Simulation summary

Formula & Space group & Case & Method & Strain component in the direction normal to (0001) [%] \\
\hline
GaInNSb & P3m1, #156 & (0001) plane strained biaxially by -1% & DFT (PBEsol) & 0.794 \\
Li2NbO6Ta & R3, #146 & (0001) plane strained biaxially by +1.2% & DFT (PBE) & -0.310 \\
MoN & P6_3/mmc, #194 & (0001) plane strained biaxially by -0.8% & DFT (PBE) & 0.443 \\
FeNi3 & R-3m, #166 & (0001) plane strained biaxially by +2% & DFT (PBEsol) & -1.099 \\
Al3As2Sb & P3m1 & +0.5% biaxial strain in the (0001) plane & r2SCAN meta-GGA & -0.212 \\
Ge3N8Si3 & P-6, #174 & (0001) plane strained biaxially by -1% & DFT (PBEsol) & 0.449 \\
AlGa3O6 & R3, #146 & (0001) plane strained biaxially by +4.5% & DFT (PBE) & -2.692 \\
CdMgS2 & R3m & +0.5% biaxial strain in the (0001) plane & DFT (PBE) & -0.398 \\
C3Mo2Ti2 & R3m, #160 & (0001) plane strained biaxially by +2% & DFT (PBEsol) & -1.198 \\
GeO4Ti & P312, #149 & (0001) plane strained biaxially by -1% & r2SCAN meta-GGA & 0.269 \\
BiSbTe2 & P3m1, #156 & (0001) plane strained biaxially by -1.2% & PBE+D3(BJ) & 1.368 \\
γ-GaSe & - & (0001) plane strained biaxially by -1% & r2SCAN+D3(BJ) & 0.582 \\
SSeW & P-6m2, #187 & (0001) plane strained biaxially by +3% & PBE+D3(BJ) & -1.022 \\
Mg6S3SeTe2 & P31m, #157 & (0001) plane strained biaxially by +0.5% & DFT (PBE) & -0.452 \\
Mo2ReS8V & P-6m2, #187 & (0001) plane strained biaxially by +1% & PBE+D3(BJ) & -0.389 \\
Se4SnZr & P-3m1, #164 & (0001) plane strained biaxially by +2% & r2SCAN+D3(BJ) & -1.247 \\
CoNiO2 & R-3m, #166 & (0001) plane strained biaxially by +1.5% & DFT (PBEsol) & -0.845 \\
C3Nb2W & P-3m1, #164 & (0001) plane strained biaxially by -2% & DFT (PBE) & 1.749 \\
BAlSb2 & R3m & -1% biaxial strain in the (0001) plane & DFT (PBE) & 0.406 \\
As7Ni12Y2 & P-6, #174 & (0001) plane strained biaxially by +2% & DFT (PBE) & -2.093 \\
S2Ti & P-3m1, #164 & (0001) plane strained biaxially by -1.5% & PBE+D3(BJ) & 0.622 \\
trigonal F6Li2Zr & - & (0001) plane strained biaxially by +0.5% & DFT (PBEsol) & -0.368 \\
Li2O6WZr & R3, #146 & (0001) plane strained biaxially by -3% & DFT (PBE) & 1.986 \\
GaN2Y & P3m1, #156 & (0001) plane strained biaxially by +1.2% & DFT (PBEsol) & -1.464 \\